At the PBEsol level, an ultrathin sheet of ordered In₀.₇₅Ga₀.₂₅Te (+1.5% uniaxial strain along a shortest lattice vector) (remark: doubtful) shows a directionally averaged hole effective mass (harmonic mean) of 4.100 mₑ.